Formula; Space group; Functional; Shear modulus μ [GPa]; Elastic modulus (E) [GPa]
Cs2AgVTe4; Fddd; r²SCAN+rVV10; 4.2; 11.6
Cu2CdSiS4; I-42m; r²SCAN+rVV10; 31; 82
Sc4InGa; P-6m2; DFT-r2SCAN; 42; 106
Ba4CaO5; R-3m; r²SCAN+rVV10; 37; 97